compound	space group	functional	result
orthorhombic germanium monosulfide	-	the study of doping limits (r2SCAN+rVV10, against HSE06's band edges)	n-type pinning energy below the CBM 0.65 eV; EF − EV at the p-type doping limit -0.28 eV
SrPt4As6	C2/c, monoclinic	the study of doping limits (r2SCAN, against HSE06's band edges)	n-type pinning energy below the CBM -0.82 eV; EF − EV at the p-type doping limit -1.08 eV; lower of the two doping limits, each measured into the gap from its band edge -1.08 eV
lithium tetracyanoborate	P-43m, cubic	the study of doping limits (r2SCAN, against HSE06's band edges)	n-type pinning energy below the CBM 1.35 eV
pseudocubic cadmium indium selenide	-	the study of doping limits (r2SCAN+rVV10, against HSE06's band edges)	n-type pinning energy below the CBM -0.35 eV; EF − EV at the p-type doping limit 0.95 eV